At the GAM level, SnGe4Si [#8] shows a hole mass (harmonic mean over directions) of 0.053 m_e.

At the HSE06 hybrid DFT level, ordered Li2BaAs0.5P1.5 [#38] shows a hole mass (harmonic mean over directions) of 0.438 m_e and an energy of mixing from Li2BaAs2 and Li2BaP2 in the I4/mmm structure of 5.193 meV/atom.

According to r2SCAN meta-GGA, Cu3CaSi4O12 [#204] has a hole mass (harmonic mean over directions) of 3.917 m_e, a shear modulus (Hill average) of 186.1 GPa, a Young's modulus (Hill average) of 456.0 GPa, an elastic constant C11 of 503.5 GPa, an elastic constant C12 of 163.2 GPa and an elastic constant C44 of 197.6 GPa.

According to DFT (PBEsol), PbSr2F6 [#71] has a hole mass (harmonic mean over directions) of 3.055 m_e, a shear modulus (Hill average) of 30.06 GPa, a Young's modulus (Hill average) of 79.45 GPa, a highest zone-centre vibration of the computed cell of 328.1 cm⁻¹, a Poisson's ratio (Hill average) of 0.322 and a longitudinal speed of sound in a polycrystal of 4.512 km/s.

At the WC level, CuLaSrTe3 [#11] shows a hole mass (harmonic mean over directions) of 0.772 m_e.

According to DFT (PBEsol), lanarkite (Pb2SO5) (remark: doubtful) has a hole mass (harmonic mean over directions) of 1.775 m_e.

At the HLE17 level, PbHgSSe [#10] (remark: doubtful) shows a hole mass (harmonic mean over directions) of 1.055 m_e.

According to DFT (PBEsol), ordered Sr0.5Ca0.5TiF6 [#166] (remark: doubtful) has a hole mass (harmonic mean over directions) of 3.103 m_e.